Compound & Case & Functional & Remark & Result \\
\hline
amorphous In-Ga oxide (In:Ga = 2:1) & O atom (neighbours Ga at 1.90 Å (which has 5 O), Ga at 1.91 Å (4 O), In at 2.25 Å (6 O), In at 2.43 Å (6 O); 3.97 Å from the defect) at an O vacancy (charge +2; the missing O was bonded to 1 In and 2 Ga; nearest metals Ga at 2.1 Å, In at 2.4 Å, Ga at 2.6 Å, In at 3.3 Å and In at 3.3 Å) & r2SCAN & such values missed their lab check; a learned potential made the glass; the sign means little, as η is near 1 & oxygen-17 quadrupolar coupling C_Q 3.32 MHz; η$_Q$ 0.93 \\
amorphous In-Ga-Zn oxide (In:Ga:Zn = 4:2:3) & O atom (bonded to 3 In and 1 Ga; 2.73 Å from the defect) at an O vacancy holding one H (charge +1; as H on metal; the missing O was bonded to 2 In and 1 Ga; nearest metals Ga at 1.7 Å, In at 2.2 Å, In at 2.3 Å, Zn at 2.7 Å and Zn at 3.5 Å) & HSE06 on r2SCAN geometries & such values missed their lab check; a learned potential made the glass & oxygen-17 quadrupolar coupling C_Q -2.31 MHz \\
In-Ga-Zn oxide (amorphous, 1:1:4 metal atomic ratio) & O atom (bonded to 1 Ga and 2 Zn; 3.79 Å from the defect) at interstitial H (charge -1; as a hydroxyl; nearest metals Zn at 2.4 Å, Zn at 2.5 Å, Ga at 2.5 Å, Ga at 2.8 Å and In at 3.2 Å) & LAK on r2SCAN geometries & such values missed their lab check; a learned potential made the glass; it may ionize in a larger cell; metals trap two of the electrons, and in HSE06 such forms are almost never as stable as charge +1; includes a lasting rearrangement of the glass & oxygen-17 quadrupolar coupling C_Q -3.75 MHz \\
amorphous In-Zn oxide (In:Zn = 1:2) & O atom (bonded to 1 In and 3 Zn; 3.92 Å from the defect) at interstitial H (charge +1; as a hydroxyl; nearest metals Zn at 2.4 Å, Zn at 2.6 Å, Zn at 2.6 Å, Zn at 2.6 Å and Zn at 2.7 Å) & LAK on r2SCAN geometries & such values missed their lab check; a learned potential made the glass; the structure isn't a minimum in HSE06 & oxygen-17 quadrupolar coupling C_Q 2.88 MHz \\
amorphous In-Ga-Zn oxide (In:Ga:Zn = 1:2:1) & O atom (bonded to 3 In and 1 Ga; to 2 In and 1 Ga without the defect; 2.74 Å from the defect) at an O vacancy holding one H (charge -1; as H on metal; the missing O was bonded to 2 In and 1 Ga; nearest metals Ga at 1.6 Å, In at 1.9 Å, In at 2.3 Å, In at 3.2 Å and Zn at 3.3 Å) & HSE06 on r2SCAN geometries & such values missed their lab check; a learned potential made the glass; metals trap two of the electrons, and in HSE06 such forms are almost never as stable as charge +1 & oxygen-17 quadrupolar coupling C_Q 2.55 MHz \\
amorphous InGaZnO$_4$ with a low mass density of 5.53 g cm⁻³ & O atom (bonded to 3 In and 1 Zn; 3.86 Å from the defect) at interstitial H (charge -1; as a hydroxyl; nearest metals In at 2.6 Å, Ga at 2.6 Å, Ga at 3.1 Å, In at 3.3 Å and Ga at 3.4 Å) & r2SCAN & such values missed their lab check; a learned potential made the glass; metals trap two of the electrons, and in HSE06 such forms are almost never as stable as charge +1 & oxygen-17 quadrupolar coupling C_Q 3.65 MHz; η$_Q$ 0.44 \\
amorphous Ga2O3 & O atom (bonded to 3 Ga; 3.29 Å from the defect) at an O vacancy holding one H (charge -1; as H on metal; the missing O was bonded to 3 Ga; nearest metals Ga at 1.7 Å, Ga at 1.9 Å, Ga at 2.3 Å, Ga at 3.4 Å and Ga at 3.6 Å) & r2SCAN & such values missed their lab check; a learned potential made the glass; metals trap two of the electrons, and in HSE06 such forms are almost never as stable as charge +1 & oxygen-17 quadrupolar coupling C_Q 4.87 MHz; η$_Q$ 0.20 \\
amorphous ternary oxide containing indium and gallium in a mole ratio of 1 to 5 & O atom (bonded to 2 In and 1 Ga; 3.62 Å from the defect) at interstitial H (charge +1; as a hydroxyl; nearest metals Ga at 2.4 Å, Ga at 2.5 Å, In at 2.7 Å, Ga at 2.8 Å and Ga at 3.0 Å) & LAK on r2SCAN geometries & such values missed their lab check; a learned potential made the glass & oxygen-17 quadrupolar coupling C_Q 5.54 MHz \\
amorphous In2O3 & O atom (bonded to 4 In at 2.15 to 2.26 Å), defect-free, quenched sample 2 & HSE06 on r2SCAN geometries & such values missed their lab check; a learned potential made the glass & oxygen-17 quadrupolar coupling C_Q -2.69 MHz \\
amorphous ternary oxide containing indium and zinc in a mole ratio of 2 to 1 & O atom (bonded to 3 In and 1 Zn at 1.91 to 2.34 Å), defect-free, quenched sample 1 & HSE06 on r2SCAN geometries & such values missed their lab check; a learned potential made the glass & oxygen-17 quadrupolar coupling C_Q 1.74 MHz \\
amorphous ternary oxide containing indium and zinc in a mole ratio of 1 to 3 & O atom (bonded to 1 In and 3 Zn at 1.94 to 2.13 Å), defect-free, quenched sample 1 & HSE06 on r2SCAN geometries & such values missed their lab check; a learned potential made the glass & oxygen-17 quadrupolar coupling C_Q -1.37 MHz \\
amorphous ternary oxide containing gallium and zinc in a mole ratio of 5 to 1 & O atom (neighbours Ga at 1.81 Å (which has 4 O), Ga at 1.84 Å (4 O), Zn at 2.12 Å (5 O); 2.68 Å from the defect) at an O vacancy holding one H (charge +1; as H on metal; the missing O was bonded to 3 Ga; nearest metals Ga at 2.0 Å, Ga at 2.4 Å, Ga at 2.5 Å, Ga at 3.1 Å and Zn at 3.5 Å) & LAK on r2SCAN geometries & such values missed their lab check; a learned potential made the glass & oxygen-17 quadrupolar coupling C_Q 4.87 MHz; η$_Q$ 0.68 \\